Simulation summary

## In-Ga-O in the amorphous phase (In:Ga at. ratio 2:1), O atom (bonded to 2 In and 1 Ga at 1.81 to 2.18 Å), quenched structure 1, no defects
HSE06 on r2SCAN geometries results
remark: such values missed their lab check; a learned potential made the glass
nuclear quadrupole coupling constant C_Q of ¹⁷O: 5.15 MHz

## isolated slab of 6 cation layers cleaved from bulk rutile SnO2 (P42/mnm) along the (100) plane, zero adsorbate coverage
LDA on r2SCAN+rVV10 geometries results
remark: not checked against measurements
E_surf (mean of both faces): 1.5 J/m2
energy with the rutile-structured bulk (P42/mnm) taken as zero: 485.9 meV per cation
absolute electrostatic potential energy difference between the vacuum regions on either side of the slab: 0.00 eV

## interstitial H in non-crystalline In-Ga oxide of metal ratio In:Ga = 1:5, 180-atom supercell, sample 4
HISS + transition-state theory with r2SCAN prefactors results
remark: a learned potential made the glass; the activation energy is too high, to judge by measurements
activation energy for defect diffusion (charge +1, 100–400 °C): 1.44 eV
log10 D_0 (cm²/s), q = +1, 100–400 °C: -1.0

## fluorine substituting for oxygen in amorphous indium gallium zinc oxide (In:Ga:Zn = 3:1:2), O site with d(O–Ga) = 1.90 Å and d(O–In) = 2.04, 2.20 Å in the defect-free cell
r2SCAN meta-GGA results
remark: a learned potential made the glass; not checked against measurements; one site in one model
reaction energy for filling the oxygen vacancy with ½F2 (charge state 0 → +1, Fermi level at the CBM, negative if favorable): -4.93 eV
reaction energy for filling the oxygen vacancy with ½F2 (charge state +2 → +1, Fermi level at the CBM, negative if favorable): -4.05 eV

## amorphous SiO2 with 4.1 OH per nm², reaction [C2H3O2]* + Hf(OtBu)4 → OtBu* + [C2H3O2]Hf(OtBu)3 (Hf(OtBu)4 = tetrakis(tert-butoxo)hafnium) at a full inhibitor layer of acetic acid (bound by AcOH + OH* → C2H3O2* + H2O; 3.4 per nm²), 1.45 nm² cell
ωB97M-V//r2SCAN+rVV10 results
remark: not checked against measurements; one patch of a glass that a learned potential made; the slab has a lower form
reaction energy from the separated reactants to the adsorbed products: -1.41 eV
overall reaction energy, separated reactants to separated products: -0.17 eV

## initially bare MgO(100), after adsorbing 11.4 HF per nm², 1.41 nm² cell
r2SCAN+rVV10 results
remark: a rebuilt layer, which a real surface needn't reach
mean net atomic charge (Bader) of added H with 1 O neighbors: 0.60 e
d(H-O), mean for added H bonded to 1 O: 0.965 Å

## Ir substitutional at the Pt site of freestanding single-layer 1T-PtSe2
r2SCAN+rVV10 results
favoured charge state q for E_F in the middle of the gap: -1 e

## Si(CH3)3(OCH(CH2N(CH3)2)(CH3)) adsorbed on Ni(111)
detailed balance with unit sticking on r2SCAN+rVV10//rev-vdW-DF2 results
remark: the same calculation in rev-vdW-DF2 missed its lab check on binding energies
log10 of the thermal desorption rate constant k_des in s⁻¹ at 200 °C: 1.1
log10 of the thermal desorption rate constant k_des in s⁻¹ at 300 °C: 4.2
log10 of the thermal desorption rate constant k_des in s⁻¹ at 400 °C: 6.4

## c-In2O3, O_i defect, charge -1, spin 1/2, about C1 symmetry, nucleus: In with 7 O at 2.14 to 2.38 Å, 2.38 Å from the atom with the most spin
HSE06 hybrid DFT results
remark: this charge is never the stable one
¹¹⁵In nuclear quadrupole coupling constant: 166 MHz
electric field gradient asymmetry parameter: 0.53
Voronoi spin population of the atom: 0.001 electrons
s-projected spin magnetization within the atom's PAW sphere: -0.006 electrons
N_p↑ − N_p↓ in the atom's PAW sphere: -0.002 electrons
d-orbital spin population in the atom's PAW sphere: 0.006 electrons

## In-Zn-O in the amorphous phase (In:Zn at. ratio 2:1), In atom (neighbours O at 2.09, 2.13, 2.20, 2.30 and 2.48 Å; H at 1.84 Å; nearest metal In at 3.18 Å; 1.84 Å from the defect) at an O vacancy holding one H (charge +1; as H on metal; the missing O was bonded to 4 In; nearest metals In at 2.1 Å, In at 2.2 Å, In at 2.6 Å, In at 3.0 Å and In at 3.5 Å)
LAK on r2SCAN geometries results
remark: such values missed their lab check, which had only other elements; a learned potential made the glass
quadrupole coupling constant C_Q of ¹¹⁵In: 350 MHz
quadrupolar asymmetry parameter η_Q: 0.22

## the reaction CF3CHO* → CF3CO* + H* on Ir(211)
optB88-vdW//rev-vdW-DF2 results
remark: the same calculation in rev-vdW-DF2 missed its lab check
activation energy from the adsorbed reactant: 0.33 eV
E_TS relative to the gas-phase reactant: -1.59 eV

## amorphous mixed oxide of indium, gallium and zinc in the atomic proportions 4:2:3, In atom (with a share of the trapped electrons; neighbours O at 2.19, 2.20, 2.24, 2.28 and 2.63 Å; nearest metal Ga at 2.78 Å; 1.84 Å from the defect) at an O vacancy (charge 0; the missing O was bonded to 2 In and 1 Ga; nearest metals Ga at 1.4 Å, In at 1.8 Å, In at 2.3 Å, Zn at 2.7 Å and Zn at 3.4 Å)
r2SCAN meta-GGA results
remark: such values missed their lab check, which had only other elements; a learned potential made the glass; the sign means little, as η is near 1
quadrupole coupling constant C_Q of ¹¹⁵In: -227 MHz
quadrupolar asymmetry parameter η_Q: 1

## In-Ga-Zn-O in the amorphous phase, cation composition In:Ga:Zn = 1:3:6
HSE06 hybrid DFT results
remark: a learned potential made the glass
In character of the lowest unoccupied state: 9 %
Ga character of the lowest unoccupied state: 13 %
Zn character of the lowest unoccupied state: 31 %
O character of the lowest unoccupied state: 48 %

## gaseous WF2Cl2, name: dichlorodifluorotungsten
PBE0-D3(BJ)//ωB97X-D3(BJ) results
remark: not checked against measurements
vertical IP: 8.65 eV
adiabatic ionization energy (AIE): 8.17 eV
EA_vert: 1.07 eV
EA (adiabatic): 2.34 eV
VDE of the anion: 2.80 eV

## MoRhP in Pnma, #62, r2SCAN-optimized geometry with lattice parameters b < a < c
r2SCAN meta-GGA results
Sharvin conductance per unit area through the (001) plane: 0.200 ×10¹⁵ S/m²
Sharvin conductance per unit area through the (100) plane: 0.237 ×10¹⁵ S/m²
Sharvin conductance per unit area through the (010) plane: 0.371 ×10¹⁵ S/m²
Sharvin conductance per unit area through the (110) plane: 0.332 ×10¹⁵ S/m²
Sharvin conductance per unit area through the (101) plane: 0.230 ×10¹⁵ S/m²
Sharvin conductance per unit area through the (011) plane: 0.339 ×10¹⁵ S/m²

## Lu5Ge3C in P63/mcm, #193, r2SCAN-optimized geometry
r2SCAN + SOC + Boltzmann transport with a constant mean free path results
remark: the same calculation in r2SCAN missed its lab check; so anisotropic that a polycrystal's value can lie far from the mean
1/(e·abs(mean R_H)) at 295 K: 2.98 ×10²² cm⁻³
ratio of Hall mobility to mean free path (in nm) at 295 K: 0.749 cm² V⁻¹ s⁻¹

## gas-phase ion-pair formation e⁻ + GaHEt2 → GaEt2⁺ + H⁻ + e⁻
PBE0-D3(BJ)//ωB97X-D3(BJ) results
remark: not checked against measurements
thermochemical reaction threshold ΔE(0 K): 8.42 eV

## amorphous mixed oxide of indium, gallium and zinc in the atomic proportions 2:1:3, Zn atom (bonded to 4 O; to 5 O without the defect; 2.39 Å from the defect) at an O vacancy (charge 0; the missing O was bonded to 1 In and 2 Zn; nearest metals In at 1.2 Å, Zn at 2.3 Å, Zn at 2.4 Å, In at 3.0 Å and Zn at 3.1 Å)
r2SCAN meta-GGA results
remark: not checked against measurements; a learned potential made the glass; includes a lasting rearrangement of the glass; with the core hole its sign may differ
initial-state Zn 1s core-level binding energy shift relative to the Zn average in the defect-free film: 0.34 eV
Zn 1s binding energy shift without final-state effects, relative to the same atom in the absence of the defect: 0.88 eV

## HfF4(100) with an extra HfF4 formula unit, added Hf atom (originally bonded to 6 F) carrying 1 NH3, 1.52 nm² supercell
r2SCAN+rVV10 results
Bader charge q of the hafnium atom: 2.85 e
sum of the Bader charges of the ligands: 0.14 e
outward shift of the Hf atom: -0.08 Å
minimum bond length of the Hf atom to the surface: 1.97 Å
number of surface atoms still bonded to the Hf atom: 4

## amorphous AlF3, reaction Al* + 3 F* + SiI4(g) → Al vacancy + AlF2I(g) + SiFI3(g) at a top Al atom (originally bonded to 5 F), 1.39 nm² cell
r2SCAN+rVV10 results
remark: this method missed its lab check on which materials etch; one site of one small amorphous model
total reaction energy per atom removed: 4.14 eV

## HCN on F-precovered Ru(0001) (7.9 F/nm²), supercell area of 1.02 nm²
rev-vdW-DF2 results
shortest interfacial C–Ru bond, adsorbate C to surface Ru: 2.17 Å
shortest interfacial N–Ru bond, adsorbate N to surface Ru: 2.02 Å
r(C–H) within the adsorbate: 1.10 Å
r(C–N) within the adsorbate: 1.29 Å

## Si-doped, O-deficient polar orthorhombic Pca2_1 Hf0.5Zr0.5O2 with Si on 3.12% of cation sites and uncompensated vacancies on 3.12% of O sites, cell and ions relaxed to zero stress, single Zr16Hf15SiO62 SQS cell, single-domain state, 1 along the long axis, 3 along P measured from the fluorite phase
DFT (PBEsol) results
remark: not checked against measurements
piezoelectric tensor component e33: -1.21 C/m2
piezoelectric tensor component e31: -1.47 C/m2
piezoelectric tensor component e32: -1.65 C/m2
piezoelectric tensor component e15: -0.18 C/m2
piezoelectric tensor component e24: 0.64 C/m2

## vacant Si site near the SiO2/4H-SiC interface, SiO2 on both polar faces, 0.7 Å into the 4H-SiC from interface 1, the Si face, (0001), of 4H-SiC against SiO2, at a site bonded to 3 C + 1 O
HSE06 hybrid DFT results
remark: one site in one model; a metastable level; includes a wider rearrangement of the stack; its rebonding leaves an atom further out short of a bond; not converged with the cell's size; a broken-symmetry spin state; this method missed its lab check
defect level (-1/-2) above E_V of 4H-SiC: 2.06 eV
ε(-1/-2) relative to the conduction band minimum of 4H-SiC, measured downward: 1.07 eV
thermodynamic charge-state transition energy (-1/-2) measured from the valence band top of amorphous SiO2: 4.24 eV
E_C − E_t (-1/-2, a-SiO2): 3.23 eV

## gas-phase reaction Al(CH3CH(CH2)CH3)F2 → Al(CH3CH(CH2)CH3)F + F
a collision-limit estimate on PBE0-D3(BJ) with Lindemann falloff results
remark: not checked against measurements
upper bound on the rate constant as log10(k/s⁻¹), 300 °C, 100 Pa N2: -40.2

## ionizing collision of an electron with a free LaOCl molecule producing LaCl + O⁺ + 2e
PBE0-D3(BJ)//ωB97X-D3(BJ) results
remark: not checked against measurements; a ground state's spin is unsure
thermochemical reaction threshold ΔE(0 K): 21.30 eV

## N on O's site in amorphous InGaZnO4 (cooled at 3 K/ps), at an O site originally bonded to Ga at 1.89 Å, Ga at 1.89 Å, Ga at 1.92 Å
HSE06 (relaxed in HSE06) results
remark: a learned potential made the glass; not checked against measurements, and a related check on crystals missed; one site in one model; includes a lasting rearrangement of the glass
correlation energy U including structural relaxation: -0.63 eV

## isolated neutral Si–Zn diatomic system, lowest electronic state found, classical scattering, repulsive part of the potential, vs. center-of-mass energy
scalar-relativistic MP2 results
remark: not checked against measurements
momentum-transfer cross section at 100 eV: 2.99 Å²
momentum-transfer cross section at 300 eV: 1.78 Å²
momentum-transfer cross section at 1000 eV: 0.900 Å²
momentum-transfer cross section at 3000 eV: 0.417 Å²

## third transition state in the aqueous cleavage of the Si-O bond of Si(OH)3-OB(OH)2 (a cluster model of borosilicate glass) by HF2⁻, 3 further explicit waters, etchant at 1 mol/L, associative path; at this point: Si-O breaks
B3LYP-D4/C-PCM results
d(Si–O) for the bond to the leaving group: 2.247 Å
magnitude of the unstable-mode frequency: 121 1/cm

## dissociation of adsorbed N2 into 2 N adatoms on the Al-terminated Al3Ti(110) surface
harmonic transition-state theory on RPBE//rev-vdW-DF2 results
remark: the reactant is unbound in this method, so this means little
200 °C forward rate constant, log10(k/s⁻¹): 10.1
300 °C forward rate constant, log10(k/s⁻¹): 10.7
400 °C forward rate constant, log10(k/s⁻¹): 11.1

## near-interface oxygen vacancy in a-ZrO2/a-Al2O3, site in the amorphous Al2O3 film, 2.0 Å off interface 2, bonds to 3 aluminum and 1 zirconium
TASK results
remark: one site in one model; shallow levels aren't counted; includes a wider rearrangement of the stack; a lower structure may be missing
most stable defect charge state with the Fermi energy at the amorphous ZrO2 valence-band edge: 2 e
thermodynamically stable charge state for E_F at the a-ZrO2 CBM: 0.00 e

## pristine Mo(110), ordered monolayer of the thiol C2H6S (R-SH → RS* + ½ H2, R = ethyl)
r2SCAN+rVV10 on rev-vdW-DF2 geometries results
remark: not checked against measurements; a small difference, which magnifies errors
grafting energy per additional molecule between grafting densities of 3.58 and 4.09 nm⁻² (negative = favourable): -2.4 eV
grafting energy per additional molecule between grafting densities of 4.09 and 4.77 nm⁻² (negative = favourable): -2.7 eV

## Ni(cyclo[CCHCHCHCH])(CH2CHCH2) adsorbed on Si-terminated NiSi2(111)
optB88-vdW//rev-vdW-DF2 results
remark: the same calculation in rev-vdW-DF2 missed its lab check
formation energy relative to Ni(s), CH4(g) and H2(g): 7.65 eV